PET-OMAD-S (machine-learned potential) predicts that Zn substituting for In in InGaAl2N4 [R3m] (1 in 4) has a substitutional energy of 0.18 eV.
GGA-PBEsol predicts that silver at the magnesium position in SrMg2Sb2 [P-3m1] (1 in 12) has a substitutional energy of 1.29 eV.
MACE-MPA-0 (machine-learned potential) gives Au substituting for Sn (site 2 of 2) in PbSn2O3 [P21/m] (1 in 8) (remark: doubtful: it includes the strain energy of another functional's geometry) a substitutional energy of 2.59 eV.
GGA-PBEsol predicts that bismuth at the mercury position in CdHgZnSe3 [Imm2] (1 in 5) (remark: doubtful) has a substitutional energy of 1.07 eV.
MS2 gives Se substituting for S in Hf2S [P63/mmc] (1 in 8) (remark: doubtful: it includes the strain energy of another functional's geometry) a substitutional energy of 0.79 eV.
GGA-PBEsol gives gallium at the carbon position in minrecordite (CaZnC2O6) (1 in 8) a substitutional energy of 2.83 eV.
GGA-PBEsol predicts that selenium at the nitrogen position (next to 3 In and 3 Sc) in Sc4In3N7 [P-1] (1 in 14) has a substitutional energy of 2.84 eV.
PET-MAD-S 1.6 (machine-learned potential) predicts that zinc at the indium position in CuAu-I ordered In0.5Ga0.5As (1 in 8) has a substitutional energy of 0.31 eV.
r2SCAN+rVV10 predicts that arsenic at the carbon position (next to 3 Mo and 1 Si) in MoSiC2 [P6_3mc] (1 in 16) (remark: doubtful: it includes the strain energy of another functional's geometry) has a substitutional energy of -0.43 eV.
r²SCAN gives Hg substituting for In in Sc2InN3 [P-3m1] (under +3% of biaxial strain in the (0001) plane ({111} on the underlying cubic axes), 1 in 4) (remark: doubtful: it includes the strain energy of another functional's geometry) a substitutional energy of 3.59 eV.
PET-MAD-S 1.6 (machine-learned potential) predicts that Pb substituting for Ba in BaTiO3 [Amm2] (1 in 8) has a substitutional energy of 4.44 eV.
GGA-PBEsol predicts that phosphorus at the silicon position (next to 1 Ge and 3 Sn) in ordered Sn0.5Ge0.25Si0.25 [P3m1] (1 in 8) has a substitutional energy of -0.05 eV.
PET-OMAD-S+D3(BJ) (machine-learned potential) predicts that silver at the platinum position in Li2PtH4 [I4/mmm] (1 in 4) has a substitutional energy of 2.70 eV.
PET-OMat-S (machine-learned potential) predicts that vanadium at the niobium position in TiNbCo4 [F-43m] (1 in 4) has a substitutional energy of 0.41 eV.
GGA-PBE gives Ge substituting for Si (next to 1 Nb, 5 Si, 1 Ta and 3 Ti) in TaNbTiSi6 [P2] (1 in 24) a substitutional energy of 0.39 eV.
r²SCAN predicts that germanium at the aluminum position (next to 8 Al, 3 Hf and 1 Nb) in HfNbAl6 [C2/m] (1 in 18) (remark: doubtful: it includes the strain energy of another functional's geometry) has a substitutional energy of 0.22 eV.
GGA-PBEsol predicts that strontium at the thorium position in ThCu2Si2 [I4/mmm] (1 in 5) has a substitutional energy of 0.87 eV.
GGA-PBE gives Si substituting for Al in TlAlF4 [I4/mcm] (1 in 4) a substitutional energy of 3.52 eV.
GGA-PBE predicts that boron at the silicon position (site 1 of 2) in hafnium silicate (HfSiO4) [P2_1] (1 in 4) (remark: doubtful: it includes the strain energy of another functional's geometry) has a substitutional energy of 4.16 eV.
PW91 gives chlorine at the sulfur position (site 1 of 3) in ordered BeZn2S1.5Se1.5 [P1] (1 in 9) (remark: doubtful: it includes the strain energy of another functional's geometry) a substitutional energy of 1.72 eV.
PET-OMat-S (machine-learned potential) predicts that nitrogen at the selenium position in CrNiSe2 [P-3m1] (1 in 18) has a substitutional energy of 1.14 eV.
SevenNet-0+D3(BJ) (machine-learned potential) predicts that cerium at the silicon position in willemite-II silicon nitride (1 in 12) has a substitutional energy of 1.02 eV.
PBE+D3(BJ) gives barium at the potassium position in ordered Rb0.5K0.5Cl [P4/mmm] (1 in 8) (remark: doubtful: it includes the strain energy of another functional's geometry) a substitutional energy of 1.15 eV.
PET-MAD-S 1.6 (machine-learned potential) predicts that germanium at the gallium position (next to 1 As, 3 In and 3 Li) in Li2InGa2As [P3m1] (1 in 12) has a substitutional energy of 0.35 eV.